Computed values

According to SevenNet-l3i5 (machine-learned potential), Al2CO in R3m, rhombohedral has a bulk elastic modulus of 148 GPa.
At the optB88-vdW level, the (010) Ge2Sb2Te5 surface in Cm, monoclinic (film thickness 12.0 Å) (remark: doubtful: it includes the strain energy of another functional's geometry) shows a γ_surf of 0.28 J/m².
According to DFT (PBE), the (111) surface of PtIn2 in Fm-3m (7.5 Å film) has an E_vac − EF of 4.03 eV.
At the DFT (PBEsol) level, the (001) surface of FeAsS in P21/c (5.3 Å film) (remark: doubtful) shows an E_vac − EF of 4.96 eV.
According to DFT (PBE), D023 ZrAl3 in I4/mmm has an electronic density of states near the Fermi level (within about 0.2 eV) of 0.269 states/eV per atom.
According to DFT (r2SCAN), a substitutional Ti impurity at the Sc site (site 3 of 3) in ordered Sc0.5Al0.5N in Cm, monoclinic (1 of 6 replaced) has a substitutional energy of 1.22 eV.
According to DFT (PBE), the (10-10) hexagonal-diamond Ge surface in P6_3/mmc, hexagonal (hydrogen-terminated film, 3.5 Å thick) has a CBM depth below vacuum of 3.35 eV.
At the DFT (PBEsol) level, FeB4 in Pnnm, orthorhombic shows an enthalpy of formation of -0.21 eV per atom.
According to DFT (PBE), a neutral Fe vacancy defect in FePt3 in P4/mmm, tetragonal (Pt-rich limit, 32-atom supercell) has an E_form of 0.50 eV.
According to DFT (PBE), Al2In3BP3Sb3 in P31m, trigonal (remark: doubtful: it includes the strain energy of another functional's geometry) has an enthalpy of formation of -0.12 eV per atom.
According to rSCAN, Ge3C5 in P-43m, cubic has an enthalpy of formation of 0.67 eV per atom.
According to PBEsol+D3(BJ), ordered Cs0.5K0.5F in P4/mmm, tetragonal (remark: doubtful: it includes the strain energy of another functional's geometry) has an enthalpy of formation of -2.72 eV per atom.
At the DFT (PBE) level, the (010) WNb3Si8 surface in Immm, orthorhombic (film thickness 4.1 Å) shows an E_vac − EF of 4.41 eV.
According to optB86b-vdW, Ni2PtCoSi4 in P2_1/m, monoclinic (remark: doubtful: it includes the strain energy of another functional's geometry) has an enthalpy of formation of -0.55 eV per atom.
According to PET-OMat-S (machine-learned potential), the (100) Bi2TiZr2Mg surface in Immm, orthorhombic (film thickness 4.2 Å) has a γ_surf of 0.89 J/m².
At the PBE+D3(BJ) level, neutral In on the Al site (site 2 of 3) in Al3GaIn2N6 in P3m1, trigonal (36-atom host supercell, chemical potentials taken from the elemental phases) (remark: doubtful: it includes the strain energy of another functional's geometry) shows an E_form of 2.66 eV.
At the r2SCAN+D3(BJ)-ATM+SOC level, a substitutional I impurity at the S site (next to 3 Sb) in SbNbS4 in P-6m2, hexagonal (1 of 16 replaced) shows an electronic density of states near the Fermi level (within about 0.4 eV) of 0.510 states/eV per atom.
According to PBEsol+D3, a two-dimensional structure of hexagonal GaS (thickness of 2 layers) has an ionization potential of 5.90 eV. Measurements on GaS (P63/mmc) find an ionisation energy of 6.5 eV.
According to HSE03, Ga3ScO6 in R3, rhombohedral (remark: doubtful: it includes the strain energy of another functional's geometry) has a mixing energy relative to Sc2O3 and Ga2O3 in the R-3c structure of 22.38 meV atom⁻¹.
At the MACE-MPA-0 (machine-learned potential) level, Zr6CN5 in C2/m shows a mean atomic volume of 12.4 Å^3/atom.
At the DFT (r2SCAN) level, GaAlAu in F-43m, cubic shows a crystallographic density Dx of 8.908 g cm⁻³, an average nearest-neighbor distance ⟨dNN⟩ of 2.610 angstrom, a mean nearest-neighbour (NN) distance of aluminum for a coordination number of 4 of 2.610 angstrom and a mean nearest-neighbour (NN) distance of gallium for a coordination number of 4 of 2.610 angstrom.
According to PBE+D3(BJ), a two-dimensional structure of MoTaSe4 in C2/m, monoclinic (1 ML) has an electronic density of states near the Fermi level (within about 0.2 eV) of 0.594 states/eV per atom.
At the MEAM (force field) level, the (100) MgLi2 surface in Cmcm, orthorhombic (film thickness 9.8 Å) shows a γ_surf of 0.51 J/m².
At the DFT (LDA) level, AlScYN3 in P3m1, trigonal shows a theoretical min. direct gap of 1.369 eV.